First-principles data

| Formula | Space group | Theory | Remark | Result |
|---|---|---|---|---|
| ordered Zn0.25Cd0.75Se0.25Te0.75 | Pmm2 | GLLB-SC | - | hole mass (harmonic mean over directions) 0.206 m_e |
| AsBiCa2K2 | P4mm | optB88-vdW | doubtful | hole mass (harmonic mean over directions) 1.915 m_e |
| PSF3 (thiophosphoryl fluoride) | Pmn2_1 | r2SCAN+D3(BJ) | - | hole mass (harmonic mean over directions) 2.039 m_e |
| STe2Zn3 | P3m1 | DFT-PBEsol | - | hole mass (harmonic mean over directions) 0.188 m_e; shear modulus (Hill average) 25.82 GPa; Young's modulus (Hill average) 67.16 GPa; elastic constant C11 94.81 GPa; elastic constant C12 37.40 GPa |
| ordered In0.375Ga0.625N | P3m1 | DFT-PBEsol | - | hole mass (harmonic mean over directions) 0.297 m_e; shear modulus (Hill average) 77.11 GPa; Young's modulus (Hill average) 199.6 GPa; elastic constant C11 267.7 GPa; elastic constant C12 108.9 GPa |
| AgCuIn2S2Se2 | P1 | TASK | - | hole mass (harmonic mean over directions) 0.451 m_e |
| Al2Ge2O7 | C2/m | DFT (LDA) | doubtful | hole mass (harmonic mean over directions) 1.767 m_e |
| AsO10PTa2 | P-4m2 | r2SCAN+D3(BJ) | - | hole mass (harmonic mean over directions) 1.918 m_e |
| ordered Mg0.75Zn0.25Se | P-43m | DFT-PBEsol | - | hole mass (harmonic mean over directions) 0.415 m_e; shear modulus (Hill average) 17.22 GPa; Young's modulus (Hill average) 46.50 GPa; elastic constant C11 65.15 GPa; elastic constant C12 44.89 GPa |
| CuF6LiSr | P312 | DFT-PBEsol | doubtful | hole mass (harmonic mean over directions) 5.020 m_e |
| K2Rb2SeTe | R3m | DFT-PBEsol | doubtful | hole mass (harmonic mean over directions) 2.440 m_e |
| I6Li2Sn | R-3 | r2SCAN+D3(BJ) | doubtful | hole mass (harmonic mean over directions) 0.628 m_e |
| CuLaO3 | Ama2 | HLE16 | doubtful | hole mass (harmonic mean over directions) 4.881 m_e |
| ordered Hg0.5Mg0.5S0.75Se0.25 | Pmm2 | DFT-r2SCAN | - | hole mass (harmonic mean over directions) 0.408 m_e |
| Na4Ca4AsP3 | P-43m | DFT-PBEsol | doubtful | hole mass (harmonic mean over directions) 2.885 m_e |
| SrMgS2O8 | P-3m1 | DFT-PBEsol | doubtful | hole mass (harmonic mean over directions) 2.337 m_e |
| CuAgSi2N2O2 | Pm | DFT-r2SCAN | - | hole mass (harmonic mean over directions) 0.701 m_e |
| Cs2Rb6TeSe3 | Fmm2 | N12 | - | hole mass (harmonic mean over directions) 2.340 m_e; shear modulus (Hill average) 5.63 GPa; Young's modulus (Hill average) 14.66 GPa; highest zone-centre vibration of the computed cell 96.02 cm⁻¹; energy of mixing from CsRb3Te2 and CsRb3Se2 in the P-4m2 structure 4.876 meV/atom; Poisson's ratio (Hill average) 0.303 |
| BrCl5Cs3Lu | P1 | DFT-HSE06 | doubtful | hole mass (harmonic mean over directions) 3.971 m_e |
| K2LiIrCl6 | I4/m | DFT-PBEsol | doubtful | hole mass (harmonic mean over directions) 3.369 m_e |
| ordered Ba0.25Ca0.75HN | I4mm | PBEsol+D3 | - | hole mass (harmonic mean over directions) 0.958 m_e |
| BaS4W | I4_1/a | r2SCAN+SOC | - | hole mass (harmonic mean over directions) 1.423 m_e |
| AgCl7Cs2 | I4/mmm | DFT (LDA) | doubtful | hole mass (harmonic mean over directions) 0.487 m_e |
| MgCdGe2P4 | I-4 | DFT-r2SCAN | - | hole mass (harmonic mean over directions) 0.288 m_e; shear modulus (Hill average) 37.49 GPa; Young's modulus (Hill average) 96.11 GPa; elastic constant C11 113.0 GPa; elastic constant C12 53.56 GPa |
| ordered CaC2N2Se1.5S0.5 | P1 | DFT-r2SCAN | doubtful | hole mass (harmonic mean over directions) 1.488 m_e |
| CdKP | P4/nmm | mBJ | doubtful | hole mass (harmonic mean over directions) 0.728 m_e |
| Al2Ge2O8Sr | P-3 | DFT-r2SCAN | doubtful | hole mass (harmonic mean over directions) 5.862 m_e |
| Ba3Br5Cl | Amm2 | optB88-vdW | doubtful | hole mass (harmonic mean over directions) 1.432 m_e |
| GeB2Se4 | I422 | DFT (LDA) | - | hole mass (harmonic mean over directions) 0.352 m_e |
| AsIn3P2 | I-4m2 | SCAN+rVV10 | - | hole mass (harmonic mean over directions) 0.110 m_e |
| SrGe2Br3Cl3 | Cm | rVV10 | - | hole mass (harmonic mean over directions) 1.243 m_e; highest zone-centre vibration of the computed cell 199.5 cm⁻¹ |
| CaHfMgN4Zr | P2/m | DFT (LDA) | - | hole mass (harmonic mean over directions) 0.390 m_e; energy of mixing from Mg2HfZrN4 and Ca2HfZrN4 in the P2/m structure 39.04 meV/atom |